Within r2SCAN+rVV10, Hg2PoS (space group I-42d) is found to have a total magnetic moment per atom of 0.00 Bohr magnetons per atom.
Within DFT (r2SCAN), Ba₄Ca₂NdAgHf₈O₂₄ (space group Pm, monoclinic) is found to have a shear modulus of 90 GPa and a modulus of elasticity of 227 GPa.
Tl₂Hg₂ZnS₄ (space group Pbcn, orthorhombic) was studied in r2SCAN+rVV10, where its ρ equals 7.40 g/cm³, its energy relative to competing phases equals 47 meV per atom and its cohesive energy equals 2.66 eV atom⁻¹.
Within DFT (r2SCAN), ZrW₂N₄(112̄3) (space group P3̄1m, trigonal) is found to have a surface energy per unit area of 2.10 J/m^2.
Within DFT (r2SCAN), Ti₂SnB (space group P6₃/mmc, hexagonal) is found to have a total magnetic moment per atom of 0.00 Bohr magnetons per atom.
magnesium gallate (MgGa₂O₄) (space group Imma, orthorhombic) was studied in DFT (r2SCAN), where its ρ equals 5.30 g/cm³, its energy relative to competing phases equals 7 meV per atom and its cohesive energy equals 5.06 eV atom⁻¹. Experimentally, MgGa2O4 (spinel, Fd-3m) has a density of 5.298 g/cm³ (X-ray density).
NaYMg₂Cd₄Te₈ (space group P3̄m1, trigonal) was studied in r2SCAN+rVV10, where its mean atomic volume equals 33.6 Å^3/atom.
Within DFT (r2SCAN), AlSbO4 (space group P-421m) is found to have a bulk modulus B of 224 GPa.